TiMoN2(11-20) [#187], 3.5 Å thin film by DFT-PBEsol → DOS near E_F (about ±0.2 eV) 0.567 states/eV per atom
Sr2LaFeO6 [#148], Ba dopant on a Sr site, 1 out of 6 by DFT (LDA) → net magnetic moment of the simulation cell (spin only) 9 μB, largest atomic spin magnetic moment 2.407 μB
VNbO4(100) [#113], 4.7 Å thin film by DFT-PBEsol → average nearest-neighbor distance 1.854 Å, film thickness (nucleus to nucleus) 4.461 Å, min. internuclear distance 1.831 Å
HfGeO4 [#88], neutral Hf vacancy, 24 atoms/cell by DFT-PBEsol (remark: doubtful) → net magnetic moment of the simulation cell (spin only) 0.295 μB, largest atomic spin magnetic moment 0.071 μB
YAlO3 [Imma], Zr substituting for Y, 1 in 8 by DFT-PBE → computed largest spacing between adjacent energy levels near the Fermi level 3.909 eV, computed energy gap between occupied and unoccupied states 0.233 eV
AlSb(110), 8.8 Å thin film by hybrid DFT (HSE06) → valence band maximum below the vacuum level 5.31 eV; vs experiment: ionisation energy 5.15 eV (single crystal, (110) face, photoelectric threshold)
Co4GeSi3 [#146], Al dopant on a Co site (next to 6 Co, 1 Ge and 6 Si), 1 out of 16 by DFT-PBE → lattice parameter a 6.369 Å, unit-cell parameter c 7.905 Å, average of the 13 shortest interatomic distances from the doping site 2.621 Å, atomic volume change ΔΩ/Ω_0 2.168 %
L12 PtNi3 [Pm-3m], (111) surface, 8.3 Å film by DFT-PBEsol → WF 5.35 eV
marcasite FeTe2, neutral O interstitial, 24-atom host supercell, Te-rich regime by DFT (r2SCAN) → formation energy 0.15 eV
Hf3NbC4 [#166], neutral Hf vacancy (site 2 of 2), 32 atoms/cell by DFT-PBE → DOS near E_F (about ±0.4 eV) 0.307 states/eV per atom
Bi5SbTe2Se7, sheet by DFT-PBEsol → mixing enthalpy ΔH_mix with respect to Bi5SbTe9 and Bi5SbSe9 in the same 2D structure 22.43 meV atom⁻¹
ThRu2Ge2 [I4/mmm], As substituting for Ge, 1 in 10 by DFT-PBEsol → DOS near E_F (about ±0.4 eV) 0.480 states/eV per atom
Tl2O [R-3m], sheet, 1 layer by rev-vdW-DF2 → computed E_g 0.99 eV
BiTaNbGe2Sb [#44] by PBE+rVV10L (remark: doubtful: it includes the strain energy of another functional's geometry) → ΔE_mix vs. P4mm BiNb2Ge2Sb and P4mm BiTa2Ge2Sb -1.446 meV atom⁻¹
LuScPt2Bi2 [#160] by optB88-vdW → DOS near E_F (about ±0.4 eV) 0.086 states/eV per atom
Au by DFT (r2SCAN) → DOS near E_F (about ±0.4 eV) 0.293 states/eV per atom
Cu2IBr [#115] by PET-MAD-S 1.6 (machine-learned potential) → ΔE_mix vs. F-43m CuI and F-43m CuBr 6.234 meV atom⁻¹
CaSO4(110) [#216], 9.0 Å thin film by PBE0@PBE → computed E_g^dir 6.558 eV
α-PbO, two-dimensional (2D) nanosheet, 1 layer thick by DFT-PBEsol → conduction band minimum below the vacuum level 1.82 eV
CsSnI2Cl [#123] by WC (remark: doubtful: it includes the strain energy of another functional's geometry) → ΔE_mix vs. Pm-3m CsSnI3 and Pm-3m CsSnCl3 6.745 meV atom⁻¹
TiSiC2 [#160] by DFT (r2SCAN) → computed largest spacing between adjacent energy levels near the Fermi level 1.571 eV, computed energy gap between occupied and unoccupied states 1.571 eV
Co, thin film exposing the (001) face, ca. 9 Å thick, outermost cobalt exchanged for copper by DFT-PBEsol → WF 4.66 eV
Hg2PBr [#160], two-dimensional (2D) nanosheet, 1 layer thick by PBE+D4 (remark: doubtful) → WF 3.90 eV
MgI2, Cl dopant on an I site in a sheet, 1 out of 24 by DFT-PBEsol → conduction band minimum below the vacuum level 2.72 eV